First-principles data

a-InGaZnO (In:Ga:Zn = 1:1:4), O atom (bonded to 3 In and 1 Ga; 2.67 Å from the defect) at an O vacancy (charge 0; the missing O was bonded to 1 In, 1 Ga and 1 Zn; nearest metals In at 1.9 Å, Zn at 2.0 Å, Ga at 2.0 Å, Zn at 3.2 Å and Zn at 3.3 Å) | LAK on r2SCAN geometries (remark: such values missed their lab check; a learned potential made the glass; it may ionize in a larger cell) | quadrupole coupling C_Q of ¹⁷O -3.35 MHz
a-InGaZnO4 (cooling rate 270 K/ps), O atom (bonded to 2 In and 1 Ga at 1.90 to 2.42 Å), quenched structure 3, no defects | HSE06 on r2SCAN geometries (remark: such values missed their lab check; a learned potential made the glass; the sign means little, as η is near 1) | quadrupole coupling C_Q of ¹⁷O -4.07 MHz
amorphous gallium zinc oxide with an atomic Ga:Zn ratio of 1:5, O atom (bonded to 1 Ga and 3 Zn; 2.83 Å from the defect) at an O vacancy (charge 0; the missing O was bonded to 1 Ga and 2 Zn; nearest metals Ga at 1.6 Å, Zn at 1.6 Å, Zn at 1.7 Å, Zn at 3.2 Å and Ga at 3.3 Å) | HSE06 on r2SCAN geometries (remark: such values missed their lab check; a learned potential made the glass) | quadrupole coupling C_Q of ¹⁷O -1.80 MHz
amorphous In-Ga-Zn oxide (In:Ga:Zn = 1:4:1), O atom (bonded to 3 Ga at 1.81 to 1.90 Å), defect-free, quenched sample 2 | HSE06 on r2SCAN geometries (remark: such values missed their lab check; a learned potential made the glass) | quadrupole coupling C_Q of ¹⁷O 5.69 MHz
amorphous indium gallium oxide with an atomic In:Ga ratio of 1:2, O atom (bonded to 1 In and 2 Ga; 3.24 Å from the defect) at an O vacancy holding one H (charge -1; as H on metal; the missing O was bonded to 4 In; nearest metals In at 2.0 Å, In at 2.1 Å, In at 2.2 Å, In at 2.8 Å and Ga at 3.3 Å) | r2SCAN (remark: such values missed their lab check; a learned potential made the glass; metals trap two of the electrons, and in HSE06 such forms are almost never as stable as charge +1) | quadrupole coupling C_Q of ¹⁷O 5.20 MHz | field-gradient asymmetry η 0.10
a-InGaZnO (In:Ga:Zn = 3:1:2), O atom (bonded to 3 In at 2.10 to 2.22 Å), quenched structure 5, no defects | r2SCAN with semicore states (remark: such values missed their lab check; a learned potential made the glass) | quadrupole coupling C_Q of ¹⁷O 5.64 MHz
amorphous In-Ga oxide (In:Ga = 2:1), O atom (bonded to 4 In at 2.06 to 2.34 Å), defect-free, quenched sample 1 | LAK on r2SCAN geometries (remark: such values missed their lab check; a learned potential made the glass) | quadrupole coupling C_Q of ¹⁷O -1.85 MHz
a-InGaZnO (In:Ga:Zn = 10:1:1), O atom (bonded to 3 In and 1 Zn; 3.24 Å from the defect) at an O vacancy holding one H (charge -1; as H on metal; the missing O was bonded to 4 In; nearest metals In at 2.2 Å, In at 2.4 Å, In at 2.5 Å, In at 2.6 Å and In at 2.6 Å) | LAK on r2SCAN geometries (remark: such values missed their lab check; a learned potential made the glass; it may ionize in a larger cell; metals trap two of the electrons, and in HSE06 such forms are almost never as stable as charge +1; the sign means little, as η is near 1) | quadrupole coupling C_Q of ¹⁷O 2.00 MHz
a-InGaZnO (In:Ga:Zn = 1:1:2), O atom (bonded to 1 In and 3 Zn; 3.71 Å from the defect) at an O vacancy holding one H (charge -1; as H on metal; the missing O was bonded to 1 In, 1 Ga and 2 Zn; nearest metals Zn at 2.0 Å, Ga at 2.0 Å, In at 2.1 Å, Zn at 2.3 Å and Zn at 3.4 Å) | LAK on r2SCAN geometries (remark: such values missed their lab check; a learned potential made the glass; it may ionize in a larger cell; metals trap two of the electrons, and in HSE06 such forms are almost never as stable as charge +1; the sign means little, as η is near 1) | quadrupole coupling C_Q of ¹⁷O -2.03 MHz
amorphous gallium zinc oxide with an atomic Ga:Zn ratio of 2:1, O atom (bonded to 2 Ga and 1 Zn; 3.46 Å from the defect) at an O vacancy (charge 0; the missing O was bonded to 3 Ga; nearest metals Ga at 1.4 Å, Ga at 1.6 Å, Ga at 2.3 Å, Zn at 3.2 Å and Ga at 3.3 Å) | r2SCAN (remark: such values missed their lab check; a learned potential made the glass) | quadrupole coupling C_Q of ¹⁷O 4.07 MHz | field-gradient asymmetry η 0.85
amorphous indium zinc oxide with an atomic In:Zn ratio of 2:1, O atom (bonded to 3 In and 1 Zn; 3.99 Å from the defect) at interstitial H (charge -1; as H on metal; nearest metals In at 1.8 Å, In at 1.9 Å, Zn at 2.9 Å, In at 3.0 Å and Zn at 3.4 Å) | HSE06 on r2SCAN geometries (remark: such values missed their lab check; a learned potential made the glass; usually not the lowest form at this charge; the sign means little, as η is near 1) | quadrupole coupling C_Q of ¹⁷O -2.77 MHz
amorphous indium zinc oxide with an atomic In:Zn ratio of 1:3, O atom (bonded to 1 In and 3 Zn; to 1 In and 4 Zn without the defect; 2.43 Å from the defect) at an O vacancy (charge 0; the missing O was bonded to 2 In and 2 Zn; nearest metals Zn at 1.5 Å, In at 1.9 Å, In at 2.4 Å, Zn at 2.6 Å and Zn at 3.0 Å) | LAK on r2SCAN geometries (remark: such values missed their lab check; a learned potential made the glass; it may ionize in a larger cell; includes a lasting rearrangement of the glass) | quadrupole coupling C_Q of ¹⁷O 1.82 MHz
a-InGaZnO (In:Ga:Zn = 4:2:3), O atom (bonded to 1 Ga and 2 Zn; 2.37 Å from the defect) at interstitial H (charge +1; as a hydroxyl; nearest metals Zn at 2.5 Å, Zn at 2.7 Å, Zn at 2.8 Å, In at 2.9 Å and Ga at 3.6 Å) | r2SCAN (remark: such values missed their lab check; a learned potential made the glass) | quadrupole coupling C_Q of ¹⁷O 4.72 MHz | field-gradient asymmetry η 0.28
amorphous indium zinc oxide with an atomic In:Zn ratio of 1:1, O atom (bonded to 1 In and 3 Zn; 3.57 Å from the defect) at interstitial H (charge +1; as a hydroxyl; nearest metals Zn at 2.4 Å, In at 2.5 Å, Zn at 2.6 Å, In at 2.6 Å and In at 2.7 Å) | HSE06 on r2SCAN geometries (remark: such values missed their lab check; a learned potential made the glass) | quadrupole coupling C_Q of ¹⁷O 3.24 MHz
amorphous In-Ga-Zn oxide (In:Ga:Zn = 4:1:1), O atom (bonded to 2 In and 1 Ga; to 3 In and 1 Ga without the defect; 2.72 Å from the defect) at an O vacancy holding one H (charge +1; as H on metal; the missing O was bonded to 1 In and 2 Ga; nearest metals Ga at 1.8 Å, In at 2.3 Å, Ga at 2.7 Å, In at 3.6 Å and In at 3.6 Å) | LAK on r2SCAN geometries (remark: such values missed their lab check; a learned potential made the glass; the sign means little, as η is near 1) | quadrupole coupling C_Q of ¹⁷O -3.20 MHz
a-InGaZnO (In:Ga:Zn = 2:1:2), O atom (bonded to 1 In and 3 Zn; 3.52 Å from the defect) at interstitial H (charge -1; as a hydroxyl; nearest metals Zn at 2.4 Å, In at 2.5 Å, Zn at 2.7 Å, Zn at 2.7 Å and In at 2.9 Å) | LAK on r2SCAN geometries (remark: such values missed their lab check; a learned potential made the glass; metals trap two of the electrons, and in HSE06 such forms are almost never as stable as charge +1; includes a lasting rearrangement of the glass) | quadrupole coupling C_Q of ¹⁷O 2.48 MHz
amorphous In-Ga-Zn oxide (In:Ga:Zn = 5:1:3), O atom (bonded to 3 In and 1 Zn; 2.95 Å from the defect) at interstitial H (charge -1; as a hydroxyl; nearest metals Zn at 2.4 Å, Zn at 2.4 Å, In at 2.7 Å, In at 2.7 Å and Ga at 2.7 Å) | r2SCAN (remark: such values missed their lab check; a learned potential made the glass; it may ionize in a larger cell; metals trap two of the electrons, and in HSE06 such forms are almost never as stable as charge +1; the sign means little, as η is near 1) | quadrupole coupling C_Q of ¹⁷O -1.29 MHz | field-gradient asymmetry η 0.98
amorphous In-Ga oxide (In:Ga = 1:1), O atom (bonded to 1 In and 2 Ga at 1.83 to 2.11 Å), defect-free, quenched sample 1 | r2SCAN with semicore states (remark: such values missed their lab check; a learned potential made the glass) | quadrupole coupling C_Q of ¹⁷O 5.83 MHz
amorphous In-Ga oxide (In:Ga = 3:1), O atom (bonded to 2 In and 1 Ga; 3.46 Å from the defect) at an O vacancy (charge 0; the missing O was bonded to 1 In and 2 Ga; nearest metals Ga at 1.6 Å, Ga at 1.9 Å, In at 2.0 Å, Ga at 3.2 Å and In at 3.2 Å) | r2SCAN (remark: such values missed their lab check; a learned potential made the glass) | quadrupole coupling C_Q of ¹⁷O 4.83 MHz | field-gradient asymmetry η 0.41
a-InGaZnO (In:Ga:Zn = 1:3:6), O atom (bonded to 1 Ga and 3 Zn; 2.64 Å from the defect) at an O vacancy holding one H (charge +1; as H on metal; the missing O was bonded to 2 Ga and 2 Zn; nearest metals Ga at 1.9 Å, Zn at 2.1 Å, Zn at 2.5 Å, Ga at 3.0 Å and Zn at 3.1 Å) | r2SCAN (remark: such values missed their lab check; a learned potential made the glass; the sign means little, as η is near 1) | quadrupole coupling C_Q of ¹⁷O -3.01 MHz | field-gradient asymmetry η 0.94
amorphous Ga-Zn oxide (Ga:Zn = 5:1), O atom (bonded to 3 Ga; 2.89 Å from the defect) at interstitial H (charge -1; as H on metal; nearest metals Ga at 1.6 Å, Ga at 2.1 Å, Ga at 3.0 Å, Ga at 3.1 Å and Zn at 3.3 Å) | LAK on r2SCAN geometries (remark: such values missed their lab check; a learned potential made the glass; usually not the lowest form at this charge; includes a lasting rearrangement of the glass) | quadrupole coupling C_Q of ¹⁷O 4.65 MHz
a-InGaZnO (In:Ga:Zn = 2:2:1), O atom (bonded to 3 In and 1 Ga; 3.91 Å from the defect) at interstitial H (charge +1; as a hydroxyl; nearest metals Ga at 2.4 Å, In at 2.6 Å, In at 2.7 Å, In at 3.0 Å and Ga at 3.3 Å) | r2SCAN (remark: such values missed their lab check; a learned potential made the glass; includes a lasting rearrangement of the glass) | quadrupole coupling C_Q of ¹⁷O 2.08 MHz | field-gradient asymmetry η 0.32
a-InGaZnO (In:Ga:Zn = 2:1:1), O atom (bonded to 2 In and 2 Zn at 1.98 to 2.15 Å), quenched structure 2, no defects | r2SCAN with semicore states (remark: such values missed their lab check; a learned potential made the glass) | quadrupole coupling C_Q of ¹⁷O -1.41 MHz
am-Ga2O3, O atom (bonded to 3 Ga; 2.75 Å from the defect) at an O vacancy (charge 0; the missing O was bonded to 4 Ga; nearest metals Ga at 1.5 Å, Ga at 1.8 Å, Ga at 2.3 Å, Ga at 2.3 Å and Ga at 3.4 Å) | LAK on r2SCAN geometries (remark: such values missed their lab check; a learned potential made the glass) | quadrupole coupling C_Q of ¹⁷O 4.08 MHz